the third intermediate in the aqueous cleavage of the In-O bond of InF2(H2O)-OIn(OH)2(H2O) (a cluster model of In2O3) by HF2⁻, 3 further explicit waters, etchant at 1 mol/L, a path on which the metal first binds the new group; at this point: with the bond whole and a new group other than water on the metal
functional: ωB97M-V/SMD//B3LYP-D4
Wiberg index of the scissile In–O bond to the leaving group: 0.21
intrinsic atomic orbital (IAO) charge on the In center: 1.65 e
charge of the departing O atom in the intrinsic atomic orbital basis: -0.71 e

second intermediate in the aqueous cleavage of the In-O bond of In(OH)2(H2O)-OIn(OH)2(H2O) (a cluster model of In2O3) by two HF, 3 further explicit waters, etchant at 1 mol/L, its parts already together, a path on which the metal first binds the new group; at this point: with the bond whole and a new group other than water on the metal
functional: ωB97M-V/SMD//B3LYP-D4
Wiberg index of the scissile In–O bond to the leaving group: 0.35
intrinsic atomic orbital (IAO) charge on the In center: 1.61 e
charge of the departing O atom in the intrinsic atomic orbital basis: -0.90 e

transition state for acid hydrolysis of the In-O bond of InCl2(H2O)-OIn(OH)2(H2O) (an In2O3 cluster model) by H3O⁺ in water, 3 further explicit waters, etchant at 1 mol/L, hydrolysis; at this point: In-O breaks
functional: ωB97M-V/SMD//B3LYP-D4
Wiberg index of the scissile In–O bond to the leaving group: 0.07
intrinsic atomic orbital (IAO) charge on the In center: 1.36 e
charge of the departing O atom in the intrinsic atomic orbital basis: -0.90 e

the second transition state in the aqueous cleavage of the In-O bond of In(OH)2(H2O)-OIn(OH)2(H2O) (a cluster model of In2O3) by HF, 3 further explicit waters, etchant at 1 mol/L, a path on which the metal first binds the new group; at this point: In-O breaks
functional: ωB97M-V/SMD//B3LYP-D4
Wiberg index of the scissile In–O bond to the leaving group: 0.07

the intermediate in the aqueous cleavage of the In-O bond of In(OH)2(H2O)-OIn(OH)2(H2O) (a cluster model of In2O3) by H2SO4, 3 further explicit waters, etchant at 1 mol/L, its parts already together, a path on which the metal first binds the new group; at this point: with the bond whole and a new group other than water on the metal
functional: ωB97M-V/SMD//B3LYP-D4
Wiberg index of the scissile In–O bond to the leaving group: 0.37
intrinsic atomic orbital (IAO) charge on the In center: 1.57 e
charge of the departing O atom in the intrinsic atomic orbital basis: -0.91 e

the first intermediate in the aqueous cleavage of the In-O bond of In(OH)2(H2O)-OGa(OH)2(H2O) (a cluster model of an oxide of In, Ga, Zn or Sn, such as IGZO or ITO) by oxalic acid, 3 further explicit waters, etchant at 1 mol/L, a path on which the metal first binds the new group; at this point: with the bond whole and a new group other than water on the metal
functional: ωB97M-V/SMD//B3LYP-D4
Wiberg index of the scissile In–O bond to the leaving group: 0.35